Ge5Si3 (space group R3m), under uniaxial strain of +2.4% in the [11-20] direction, other dimensions fixed
functional: GFN1-xTB (tight binding)
frequency of the lowest Γ-point optical mode (negative values denote imaginary frequencies): 49.40 1/cm

Y2HfTi3Ir4 (space group C222)
functional: r²SCAN
frequency of the lowest Γ-point optical mode (negative values denote imaginary frequencies): 68.49 1/cm

MgScZr2N (space group P4/mmm)
functional: PET-MAD-S 1.6 (machine-learned potential)
frequency of the lowest Γ-point optical mode (negative values denote imaginary frequencies): 184.5 1/cm

trigonal selenium (space group P3_121), (10-10) biaxial strain, ε = -0.75%
functional: r²SCAN+D3(BJ)
frequency of the lowest Γ-point optical mode (negative values denote imaginary frequencies): 107.1 1/cm

SnGeO4 (space group P-42_1m)
functional: r²SCAN
frequency of the lowest Γ-point optical mode (negative values denote imaginary frequencies): 134.8 1/cm
mean κ_lat (T = 300 K): 23.66 W/m-K
κ_lat ⊥ c at room temperature: 20.69 W/m-K
κ_ph ∥ c at room temperature: 29.59 W/m-K
average lattice thermal conductivity of the isotopically pure crystal at room temperature: 24.59 W/m-K

YScO2S (space group P4mm)
functional: SevenNet-l3i5+D3(BJ) (machine-learned potential)
frequency of the lowest Γ-point optical mode (negative values denote imaginary frequencies): 140.8 1/cm

Mn2CoAl (space group F-43m), (110) biaxial strain, ε = +1.5%
functional: GGA-PBEsol
remark: doubtful
frequency of the lowest Γ-point optical mode (negative values denote imaginary frequencies): 242.7 1/cm

Mg3Al3Sb3SO2 (space group Cm), on the lattice of Cd3Al3Sb3SO2
functional: SevenNet-l3i5 (machine-learned potential)
frequency of the lowest Γ-point optical mode (negative values denote imaginary frequencies): -44.42 1/cm

MgCdHg3S5 (space group R3m), -3% biaxial strain in the (10-10) plane
functional: r²SCAN
frequency of the lowest Γ-point optical mode (negative values denote imaginary frequencies): 15.72 1/cm

yttrium disilicide (space group P6/mmm), under uniaxial strain of +1.6% in the [0001] direction, other dimensions fixed
functional: DFT-LDA
frequency of the lowest Γ-point optical mode (negative values denote imaginary frequencies): 115.0 1/cm

Ag4RhNi (space group I422)
functional: PET-OMat-S (machine-learned potential)
frequency of the lowest Γ-point optical mode (negative values denote imaginary frequencies): 59.07 1/cm

InHCl (space group I4/mmm), P = 2 GPa
functional: HISS
frequency of the lowest Γ-point optical mode (negative values denote imaginary frequencies): 32.59 1/cm

N2S3O2 (space group C2/c), P = 6 GPa
functional: r²SCAN+D3(BJ)
frequency of the lowest Γ-point optical mode (negative values denote imaginary frequencies): 57.73 1/cm

Y3Sc2In2N7 (space group R-3m)
functional: r²SCAN
frequency of the lowest Γ-point optical mode (negative values denote imaginary frequencies): 64.15 1/cm
mean κ_lat (T = 300 K): 8.627 W/m-K
κ_lat ⊥ c at room temperature: 9.554 W/m-K
κ_ph ∥ c at room temperature: 6.772 W/m-K
average lattice thermal conductivity of the isotopically pure crystal at room temperature: 8.631 W/m-K

Zr2PdCu2 (space group I4/mmm)
functional: GGA-PBEsol
frequency of the lowest Γ-point optical mode (negative values denote imaginary frequencies): 89.13 1/cm

Zn5HgS2Te4 (space group P3m1)
functional: Stillinger-Weber (force field)
frequency of the lowest Γ-point optical mode (negative values denote imaginary frequencies): 28.80 1/cm

V3RuN (space group Pm-3m)
functional: GGA-PBEsol
frequency of the lowest Γ-point optical mode (negative values denote imaginary frequencies): 117.6 1/cm

Li5PS (space group P4/mmm)
functional: BEEF-vdW
frequency of the lowest Γ-point optical mode (negative values denote imaginary frequencies): -245.1 1/cm

LiHg2TlSe2O2 (space group C2)
functional: r²SCAN
frequency of the lowest Γ-point optical mode (negative values denote imaginary frequencies): 37.12 1/cm

Ba2Te2SeS (space group P1), +1.2% biaxial strain in the (001) plane
functional: PET-OMat-S (machine-learned potential)
frequency of the lowest Γ-point optical mode (negative values denote imaginary frequencies): 27.07 1/cm

AlB2As3 (space group I-4m2)
functional: GGA-PBEsol
frequency of the lowest Γ-point optical mode (negative values denote imaginary frequencies): 98.09 1/cm
mean κ_lat (T = 300 K): 81.16 W/m-K
κ_lat ⊥ c at room temperature: 94.29 W/m-K
average lattice thermal conductivity of the isotopically pure crystal at room temperature: 82.64 W/m-K

LuCo2Ge2 (space group I4/mmm), uniaxial strain ε = -1.5% along [001]
functional: r²SCAN
frequency of the lowest Γ-point optical mode (negative values denote imaginary frequencies): 106.6 1/cm

LuH2S2Cl (space group P2_1/m)
functional: MACE-MPA-0 (machine-learned potential)
remark: doubtful: it relaxed to a cell whose proportions differ from the given one's by over 8%
frequency of the lowest Γ-point optical mode (negative values denote imaginary frequencies): -27.26 1/cm

V5Pt (space group Cmmm)
functional: r²SCAN
frequency of the lowest Γ-point optical mode (negative values denote imaginary frequencies): 134.6 1/cm

In3GaP3As (space group Cm), (001) biaxial strain, ε = +1.2%
functional: r²SCAN
frequency of the lowest Γ-point optical mode (negative values denote imaginary frequencies): 53.45 1/cm

Sn2ZrSe6 (space group R-3), (0001) biaxial strain, ε = -3.6%
functional: rVV10
frequency of the lowest Γ-point optical mode (negative values denote imaginary frequencies): -44.47 1/cm

Ge3C (space group Imm2)
functional: PET-OMat-S (machine-learned potential)
frequency of the lowest Γ-point optical mode (negative values denote imaginary frequencies): 43.15 1/cm

Zr3Se3S2Te (space group P1)
functional: r²SCAN+rVV10
frequency of the lowest Γ-point optical mode (negative values denote imaginary frequencies): 65.02 1/cm

C (space group Fd-3m), -2.4% uniaxial strain along [111]
functional: GGA-PBEsol
frequency of the lowest Γ-point optical mode (negative values denote imaginary frequencies): 1316 1/cm
mean κ_lat (T = 300 K): 2538 W/m-K
κ_lat ⊥ c at room temperature: 2482 W/m-K
κ_ph ∥ c at room temperature: 2650 W/m-K
average lattice thermal conductivity of the isotopically pure crystal at room temperature: 3451 W/m-K
observed: unstrained C (diamond, Fd-3m): thermal conductivity = 2000 W/(m K) (293 K)

Hf2Ta2CN (space group Cmmm)
functional: GGA-PBEsol
frequency of the lowest Γ-point optical mode (negative values denote imaginary frequencies): -32.42 1/cm

Ag2CdSnTe4 (space group I-42m)
functional: r²SCAN
frequency of the lowest Γ-point optical mode (negative values denote imaginary frequencies): 27.66 1/cm

LuAl2N3 (space group Imm2)
functional: r²SCAN
frequency of the lowest Γ-point optical mode (negative values denote imaginary frequencies): 162.8 1/cm